With DFT-PBEsol, we obtain for the (010) surface of AuCdSn8 (space group C222) (17.7 Å film) a mean nearest-neighbour (NN) spacing of 2.855 Å, a slab thickness between the outermost nuclei of 14.63 Å and a closest atom–atom distance of 2.766 Å.
With DFT-PBE, we obtain for the (0001) Y2O3 surface (space group R-3c, rhombohedral) (5.1 Å thick) a calculated smallest direct gap of 2.391 eV. When bulk Y2O3 (cubic, Ia-3) is measured, the band gap is 5.6 eV.
With DFT-r2SCAN, we obtain for Fe4Sb3AsS4 (space group P1, triclinic) a conduction-band effective mass of 0.98 mₑ.
With DFT-PBE, we obtain for the (100) Mo2W5 surface (space group Fmmm, orthorhombic) (4.8 Å thick) a surface formation energy of 3.7 J/m^2.
With PBEsol+D3(BJ), we obtain for an atomically thin sheet of P-AuBr (2L) a calculated band gap of 1.7 eV.
Calculations on a neutral Te-site vacancy (next to 3 Ge and 3 Sc) in a sheet of GeBiScTe4 (supercell of 28 atoms) with DFT-HSE06 (remark: doubtful) yield a valence band maximum below the vacuum level of 5.6 eV.
Calculations on the (010) ZrGa2-type Al2Ti surface (6.1 Å thick) with DFT-PBEsol yield an electronic density of states near the Fermi level (within about 0.2 eV) of 0.445 states/eV per atom.
Calculations on a neutral N interstitial in Sc2InN3 (space group P-3m1) (under +3% of biaxial strain in the (0001) plane ({111} on the underlying cubic axes), 24-atom cell, from the pure elements) with MACE-MPA-0 (machine-learned potential) yield a ΔE_f of 2.7 eV.
Calculations on In6P3SbAs2 (space group P31m, trigonal) with DFT-PBEsol yield a mean atomic volume of 28 Å³/atom.
Calculations on the (110) surface of rock-salt PbSe (space group Fm-3m) (11.0 Å film) with DFT-HSE06 yield a calculated band gap of 0.6 eV. As measured, bulk PbSe (Fm-3m) has a band gap of 0.28 eV (direct).
Calculations on the (11-20) surface of GeSiC (space group P3m1) (5.0 Å film) with DFT-PBE yield an electronic density of states near the Fermi level (within about 0.2 eV) of 0.248 states/eV per atom.
Calculations on the (001) CrTi2N3 surface (space group Immm, orthorhombic) (8.8 Å thick) with DFT-PBEsol yield an electronic density of states near the Fermi level (within about 0.2 eV) of 0.412 states/eV per atom, a spin polarisation near the Fermi level of 6.54 % and a maximum local spin moment of 2.098 μB.